First-principles data

Compound  Symmetry  Case  Theory  Remark  Surface energy γ [J/m²]
Ti4WC4N  Cmcm  (201) surface  DFT (r2SCAN)  -  3.5
Ba8Sb2Te2S3  C2/m, #12  (100) surface plane  r2SCAN+rVV10  -  0.4
half-Heusler TaIrGe  -  (111) surface plane  DFT (r2SCAN)  may be polar  2.2
ThIr4Pt8  I4/mmm, #139  (100) surface plane  DFT (r2SCAN)  -  1.8
AgHgI2  P-1  (012) surface  r2SCAN+rVV10  -  0.2
Y4Hf5N10  Cm, #8  (20-3) surface plane  DFT (r2SCAN)  -  1.4
SrTi2N3  Immm, #71  (001) surface plane  DFT-PBEsol  -  1.5
Pd5Tl3  C2/c, #15  (110) surface plane  DFT (r2SCAN)  -  1.0
Mg6Sb2Te3  Imm2, #44  (110) surface plane  r2SCAN+rVV10  -  0.6
ZnSbTe  Pnma  (011) surface  DFT (r2SCAN)  -  0.1
Li7AlNb2O10  P2/c, #13  (10-1) surface plane  DFT (r2SCAN)  -  0.9
Ga5Al3GeO14  Cm, #8  (001) surface plane  DFT (r2SCAN)  -  1.3
Sc5AgPb3  P63/mcm, #193  (11-22) surface plane  DFT (r2SCAN)  -  1.0
Zr7Sn15TaMoO48  P1, #1  (101) surface plane  DFT (r2SCAN)  may be polar  1.2
Ti5NbC4  C2/m, #12  (11-2) surface plane  DFT (r2SCAN)  -  1.9
ScRe3N6  P6322, #182  (0001) surface plane  DFT (r2SCAN)  -  1.7
NiIrAs2Se2  P21, #4  (001) surface plane, non-spin-polarized  DFT (r2SCAN)  -  0.7
AgAu6Sc7O14  P63/m  (11-20) surface  DFT (r2SCAN)  -  1.0
NaTaPd6  Pmmn, #59  (012) surface plane  DFT (r2SCAN)  -  1.1
Zr4W3Re5  R-3m, #166  (10-14) surface plane  DFT (r2SCAN)  -  3.2
Li4CaMg2Si2N6  C2/m  (13-1) surface  DFT (r2SCAN)  -  1.1
Y2WIr3  R-3m, #166  (10-11) surface plane  DFT (r2SCAN)  -  2.1
ThFe4P2  P42/mnm  (211) surface  DFT (r2SCAN)  -  1.5
U2Co3Be  P63/mmc, #194  (20-21) surface plane, non-spin-polarized  DFT-PBEsol  -  2.6
Ni5Ta11O32  Cmmm, #65  (111) surface plane  DFT (r2SCAN)  -  1.5
CuP15  P-1, #2  (001) surface plane  DFT (r2SCAN)  -  0.0
TiFeCuSb  F-43m, #216  (110) surface plane  DFT (r2SCAN)  -  1.0
Cu4ZnSi2S7  Cc, #9  (130) surface plane  DFT (r2SCAN)  -  0.5
johannsenite (CaMnSi2O6)  -  (110) surface plane  r2SCAN+U  -  0.8
MnGa4  Im-3m, #229  (100) surface plane  DFT (r2SCAN)  -  1.5
Sc4Hf3N8  I4/mmm  (110) surface  DFT (r2SCAN)  -  1.3
CaYGaGeO6  P21, #4  (11-1) surface plane  r2SCAN+rVV10  -  1.7